1. SrCaAg2Br6 (space group R3): r2SCAN+rVV10 electrons per atom (filled shells, Ag 4d) 9.9, band centre from the valence band top (filled shells, Ag 4d) -2.29 eV, electrons per atom (filled shells, Br 4p) 5.7, band centre from the valence band top (filled shells, Br 4p) -2.51 eV
2. CaGaO2Br (space group C2/m): DFT (r2SCAN) electrons per atom (filled shells, Br 4p) 5.7, band centre from the valence band top (filled shells, Br 4p) -1.31 eV
3. V3As2O9 (space group P4bm): r2SCAN+U+rVV10 electrons per atom (filled shells, O 2p) 4.9, band centre from the valence band top (filled shells, O 2p) -3.97 eV
4. ScZr3Fe8 (space group R3m): DFT (r2SCAN) electrons per atom (filled shells, Sc 3d) 1.9, band centre from the Fermi level (filled shells, Sc 3d) -1.87 eV, electrons per atom (filled shells, Zr 4d) 3.2, band centre from the Fermi level (filled shells, Zr 4d) -2.30 eV, electrons per atom (filled shells, Fe 3d) 6.8, band centre from the Fermi level (filled shells, Fe 3d) -2.50 eV
5. Ba6Pd2AgAu (space group R3): DFT (r2SCAN) electrons per atom (filled shells, Au 5d) 9.8, band centre from the Fermi level (filled shells, Au 5d) -4.79 eV
6. Y4CuAg2Al (space group R-3m): DFT (r2SCAN) electrons per atom (filled shells, Y 4d) 2.1, band centre from the Fermi level (filled shells, Y 4d) -1.94 eV, electrons per atom (filled shells, Cu 3d) 9.7, band centre from the Fermi level (filled shells, Cu 3d) -3.11 eV, electrons per atom (filled shells, Ag 4d) 9.7, band centre from the Fermi level (filled shells, Ag 4d) -5.30 eV
7. Cs5SbSe4Cl2 (space group Amm2): r2SCAN+rVV10 electrons per atom (filled shells, Cs 5p) 6.0, band centre from the valence band top (filled shells, Cs 5p) -7.90 eV, electrons per atom (filled shells, Sb 5s) 1.4, band centre from the valence band top (filled shells, Sb 5s) -9.92 eV, electrons per atom (filled shells, Sb 5p) 2.6, electrons per atom (filled shells, Se 4p) 4.9
8. CuZr2Se4 (space group Fd-3m): DFT (r2SCAN) electrons per atom (filled shells, Cu 3d) 9.7, band centre from the Fermi level (filled shells, Cu 3d) -2.66 eV, electrons per atom (filled shells, Zr 4d) 2.8, electrons per atom (filled shells, Se 4p) 4.6, band centre from the Fermi level (filled shells, Se 4p) -4.07 eV
9. MgZrZn11 (space group C2/m): DFT (r2SCAN) electrons per atom (filled shells, Zr 4d) 3.9, band centre from the Fermi level (filled shells, Zr 4d) -1.81 eV, electrons per atom (filled shells, Zn 3d) 10, band centre from the Fermi level (filled shells, Zn 3d) -7.91 eV
10. Fe5Ti3O12 (space group P1): r2SCAN+U electrons per atom (filled shells, Fe 3d) 6.0, band centre from the valence band top (filled shells, Fe 3d) -4.89 eV, electrons per atom (filled shells, Ti 3d) 1.9, band centre from the valence band top (filled shells, Ti 3d) -4.97 eV, electrons per atom (filled shells, O 2p) 5.1, band centre from the valence band top (filled shells, O 2p) -4.36 eV
11. LaPt2Si (space group Cmcm): DFT (r2SCAN) electrons per atom (filled shells, Si 3p) 2.8, band centre from the Fermi level (filled shells, Si 3p) -4.41 eV
12. YPt2In (space group P21/m): DFT (r2SCAN) electrons per atom (filled shells, Y 4d) 1.9, band centre from the Fermi level (filled shells, Y 4d) -2.76 eV, electrons per atom (filled shells, Pt 5d) 9.0, band centre from the Fermi level (filled shells, Pt 5d) -3.19 eV, electrons per atom (filled shells, In 5s) 1.2, band centre from the Fermi level (filled shells, In 5s) -6.00 eV